Computed values

Compound; Space group; Case; Method; Result
Hg3Be2S5; R3m, #160; -3% [0001] uniaxial strain; r2SCAN; "cell length a 3.884 Å; cell length c 48.05 Å; density 6.191 g cm⁻³; ⟨dNN⟩ 2.267 Å; shortest bond length from Be to its first coordination sphere 2.017 Å; d_max from Be to its first coordination shell 2.318 Å"
orthorhombic AgCNS; -; -; LAK; "strong optical absorption onset E_onset at 10 μm⁻¹ 3.973 eV; spectral reflectance at 589 nm 12.82 %; index of refraction n for 589 nm light 2.116; extinction coefficient at 589 nm 0.000; index of refraction n for 193 nm light 1.691; extinction coefficient at 193 nm 0.944"
NaAg2VS3Se; Cm; -; PBEsol; elastic-constant Debye temperature TD 142.0 K
Cr2MoMnO8; Cm, #8; -; r2SCAN; formation energy -2.1 eV per atom